Simulation summary

At the r2SCAN level, monoclinic SrNb2O6 shows a rms displacement at 298 K (O, a) of 0.080 Å, a rms displacement at 298 K (O, b) of 0.082 Å and a rms displacement at 298 K (O, c) of 0.082 Å.
According to r2SCAN+rVV10, orthorhombic BaSnOTe in Pnma has a rms displacement at 298 K (O, a) of 0.118 Å, a rms displacement at 298 K (O, b) of 0.106 Å, a rms displacement at 298 K (O, c) of 0.103 Å, a rms displacement at 298 K (Te, a) of 0.126 Å, a rms displacement at 298 K (Te, b) of 0.101 Å and a rms displacement at 298 K (Te, c) of 0.110 Å.
At the r2SCAN level, monoclinic La2AlN3 in C2/c shows a rms displacement at 298 K (La, a) of 0.081 Å, a rms displacement at 298 K (La, b) of 0.069 Å, a rms displacement at 298 K (La, c) of 0.069 Å, a rms displacement at 298 K (Al, a) of 0.064 Å, a rms displacement at 298 K (Al, b) of 0.064 Å and a rms displacement at 298 K (Al, c) of 0.060 Å.
According to r2SCAN+rVV10, CuSbAs2 in I-42d has a rms displacement at 298 K (Cu, c) of 0.111 Å, a rms displacement at 298 K (Cu, perpendicular to c) of 0.118 Å, a rms displacement at 298 K (Sb, c) of 0.096 Å, a rms displacement at 298 K (Sb, perpendicular to c) of 0.101 Å, a rms displacement at 298 K (As, c) of 0.103 Å and a rms displacement at 298 K (As, perpendicular to c) of 0.105 Å.
At the r2SCAN level, Cu6GeMoS8 in P63mc shows a rms displacement at 298 K (Cu, c) of 0.111 Å, a rms displacement at 298 K (Cu, perpendicular to c) of 0.115 Å, a rms displacement at 298 K (Ge, c) of 0.081 Å, a rms displacement at 298 K (Ge, perpendicular to c) of 0.085 Å, a rms displacement at 298 K (Mo, c) of 0.078 Å and a rms displacement at 298 K (Mo, perpendicular to c) of 0.082 Å.
At the r2SCAN+U level, Ca2AlMoO6 in P21/c shows a rms displacement at 298 K (Mo, a) of 0.052 Å, a rms displacement at 298 K (Mo, b) of 0.052 Å, a rms displacement at 298 K (Mo, c) of 0.052 Å, a rms displacement at 298 K (O, a) of 0.076 Å, a rms displacement at 298 K (O, b) of 0.076 Å and a rms displacement at 298 K (O, c) of 0.078 Å.
At the r2SCAN+U level, orthorhombic MnSeO4 in Cmcm shows a rms displacement at 298 K (O, a) of 0.105 Å, a rms displacement at 298 K (O, b) of 0.108 Å and a rms displacement at 298 K (O, c) of 0.105 Å.
At the r2SCAN level, Na2WTe4O12 in C2/c shows a rms displacement at 298 K (Na, a) of 0.117 Å, a rms displacement at 298 K (Na, b) of 0.122 Å, a rms displacement at 298 K (Na, c) of 0.154 Å, a rms displacement at 298 K (W, a) of 0.091 Å, a rms displacement at 298 K (W, b) of 0.080 Å and a rms displacement at 298 K (W, c) of 0.096 Å.
At the r2SCAN+U level, orthorhombic SrV3O7 in Pnma shows a rms displacement at 298 K (Sr, a) of 0.101 Å, a rms displacement at 298 K (Sr, b) of 0.089 Å, a rms displacement at 298 K (Sr, c) of 0.111 Å, a rms displacement at 298 K (V, a) of 0.105 Å, a rms displacement at 298 K (V, b) of 0.067 Å and a rms displacement at 298 K (V, c) of 0.072 Å.
At the r2SCAN+U level, monoclinic La2AlVO6 in P2_1/c shows a rms displacement at 298 K (V, a) of 0.054 Å, a rms displacement at 298 K (V, b) of 0.055 Å, a rms displacement at 298 K (V, c) of 0.053 Å, a rms displacement at 298 K (O, a) of 0.079 Å, a rms displacement at 298 K (O, b) of 0.084 Å and a rms displacement at 298 K (O, c) of 0.080 Å.
According to r2SCAN, hexagonal perovskite Ba5Ta4O15 has a rms displacement at 298 K (Ba, c) of 0.080 Å, a rms displacement at 298 K (Ba, perpendicular to c) of 0.081 Å, a rms displacement at 298 K (Ta, c) of 0.056 Å, a rms displacement at 298 K (Ta, perpendicular to c) of 0.059 Å, a rms displacement at 298 K (O, c) of 0.085 Å and a rms displacement at 298 K (O, perpendicular to c) of 0.089 Å.
At the r2SCAN level, Zr4N in Cmce shows a rms displacement at 298 K (Zr, a) of 0.069 Å, a rms displacement at 298 K (Zr, b) of 0.067 Å, a rms displacement at 298 K (Zr, c) of 0.069 Å, a rms displacement at 298 K (N, a) of 0.068 Å, a rms displacement at 298 K (N, b) of 0.072 Å and a rms displacement at 298 K (N, c) of 0.069 Å.
At the r2SCAN level, monoclinic La2O2(SeO4) in C2/c shows a rms displacement at 298 K (La, a) of 0.082 Å, a rms displacement at 298 K (La, b) of 0.076 Å, a rms displacement at 298 K (La, c) of 0.072 Å, a rms displacement at 298 K (Se, a) of 0.080 Å, a rms displacement at 298 K (Se, b) of 0.075 Å and a rms displacement at 298 K (Se, c) of 0.076 Å.
According to r2SCAN+rVV10, orthorhombic Ba3AlAs3 in Cmce has a rms displacement at 298 K (Ba, a) of 0.117 Å, a rms displacement at 298 K (Ba, b) of 0.117 Å, a rms displacement at 298 K (Ba, c) of 0.111 Å, a rms displacement at 298 K (Al, a) of 0.102 Å, a rms displacement at 298 K (Al, b) of 0.101 Å and a rms displacement at 298 K (Al, c) of 0.104 Å.
According to r2SCAN, tetragonal KNaLaNbO5 in P4/nmm has a rms displacement at 298 K (K, c) of 0.214 Å, a rms displacement at 298 K (K, perpendicular to c) of 0.134 Å, a rms displacement at 298 K (Na, c) of 0.093 Å, a rms displacement at 298 K (Na, perpendicular to c) of 0.098 Å, a rms displacement at 298 K (La, c) of 0.085 Å and a rms displacement at 298 K (La, perpendicular to c) of 0.070 Å.
At the r2SCAN level, perovskite SmRhO3 shows a rms displacement at 298 K (O, a) of 0.074 Å, a rms displacement at 298 K (O, b) of 0.080 Å and a rms displacement at 298 K (O, c) of 0.076 Å.